compound; space group; method; result
CuMgPu2O8; Cmmm, No. 65; r2SCAN shifted to the HSE06 gap; "theoretical onset above band gap 0.10 eV; onset of direct absorption at 10 per μm 2.52 eV; direct absorption at 589 nm 0.00 per μm; efficiency of an ideal solar cell 0.5 μm thick by direct absorption 16.4 %"
SrAu4Ga2Sn; R-3m; r²SCAN; "plasma frequency 5.54 eV; rms Fermi velocity 9.76 ×10⁵ m/s; resistivity times mean free path 16.3 ×10⁻¹⁶ Ω m²; lowest plasma frequency 2.14 eV; highest plasma frequency 6.61 eV; resistivity times mean free path along best axis 11.7 ×10⁻¹⁶ Ω m²"